{"compound": "Li2BaHfCl8", "space_group": "C2/m, No. 12", "method": "r2SCAN+rVV10 shifted to the HSE06 gap", "b-axis refractive index at 589 nm": 1.76, "refractive index n for 589 nm light polarised almost normal to the a–b plane": 1.78, "n (λ = 589 nm, E at 5° to a)": 1.81}
{"compound": "CaAtCl", "space_group": "C2/m", "method": "r2SCAN+rVV10 shifted to the HSE06 gap", "n (λ = 589 nm, E at 25° to a)": 1.96, "n (λ = 589 nm, E at 46° to c)": 1.97, "b-axis refractive index at 589 nm": 1.99}